## single H atom inserted into amorphous Ta4N5, in one cell, at the highest saddle of the easiest endless path, with nearby atoms N 1.25, N 1.36, Ta 2.06, Ta 2.40, Ta 2.59 Å away
r2SCAN results
remark: a learned potential made the glass
QTAIM charge on H: 0.44 e
approximate partial molar volume of hydrogen (per atom): 0.1 Å3
maximum host-atom displacement (Ta atom): 0.29 Å

## otherwise hydrogen-terminated Si(110) surface, band of the wag of SiH2 bonded to Cl and Si (one mode per cell) at the reacting site before the step SiH2Cl* → SiH* + HCl(g) (at two bonded surface atoms (Si-SiH2Cl and Si-H)), 1.3 nm² cell
r2SCAN+rVV10 results
remark: not checked against measurements; this method's intensities are noisy on Si and Ge, and weak ones by twofold or more
absolute IR intensity A per cell (E-field perpendicular to the surface): 100 km/mol

## amorphous In-Ga-Zn oxide (In:Ga:Zn = 4:1:1), O atom (bonded to 1 In, 1 Ga and 1 Zn; to 2 In, 1 Ga and 1 Zn without the defect; 2.62 Å from the defect) at interstitial H (charge -1; as H on metal; nearest metals Zn at 1.8 Å, In at 1.8 Å, In at 2.8 Å, Ga at 2.9 Å and In at 3.0 Å)
HSE06 on r2SCAN geometries results
remark: such values missed their lab check; a learned potential made the glass; usually not the lowest form at this charge
¹⁷O quadrupolar coupling constant C_Q: -3.40 MHz

## freestanding (011)-oriented Hf0.5Zr0.5O2 thin film 12 cation layers thick, cut from the ferroelectric orthorhombic Pca2_1 phase, polar axis c, Hf and Zr in alternate planes, 1×2 cell, with 1 × (O²⁻ added on the positive face and O²⁻ taken off on the negative face) per 75 Å² cell
r2SCAN+rVV10 results
remark: not checked against measurements
mean cation–O bond length for 2-coordinate O on the positively polarized surface: 2.02 Å
average net atomic charge (Bader) of oxygen with 2 cation neighbors at the polarization's positive face: -1.29 e
mean cation–O bond length for 3-coordinate O on the positively polarized surface: 2.14 Å
average net atomic charge (Bader) of oxygen with 3 cation neighbors at the polarization's positive face: -1.31 e

## zincblende GeSi in F-43m, substitutional Cr impurity at the Ge site (Cr_Ge), with the pure elements as reservoirs
r2SCAN with HSE06 band edges results
remark: not checked against measurements
defect formation energy at mid-gap: 2.27 eV
preferred defect charge q with the electron chemical potential at mid-gap: 0.00 e

## Cu(111) (clean surface), reaction Hf(NEtMe)4 → C12H31HfN4* + H* (by C-H scission; Hf(NEtMe)4 = tetrakis(ethylmethylamido)hafnium) at a full inhibitor layer of acetic acid (bound by AcOH → C2H3O2* + ½ H2; 6.7 per nm²), 1.48 nm² cell, gas at 10 Pa
transition-state theory on optB88-vdW//r2SCAN+rVV10 results
remark: not checked against measurements; the inhibitors move aside, over an unknown barrier; with estimated vibrations
activation energy of the reaction from the adsorbed state, from the local Arrhenius slope at 250 °C: 2.44 eV
log10 k_fwd (k_fwd in s⁻¹, adsorbed reactant) at 250 °C: -11.1
log10 of the reactive sticking coefficient at 250 °C: -24.9

## InP, P-site vacancy (V_P), net spin 0 μB at charge +1 and 1 μB at charge 0
HISS results
remark: one charge is never the lowest (negative U); such values missed their lab check
optical ionization energy (vertical) for electron detrapping from charge 0: 0.65 eV
vertical emission energy for radiative capture of a hole by the defect in charge state 0: 1.08 eV

## amorphous Si2N2O with 1.7 NH2, 3.4 OH and 3.4 NH per nm², bis(ethylcyclopentadienyl)ruthenium adsorbed, 1.18 nm² cell
r2SCAN+rVV10 results
remark: not checked against measurements; one patch of a glass that a learned potential made; the slab has a lower form
non-dissociative adsorption energy (negative if bound): -0.97 eV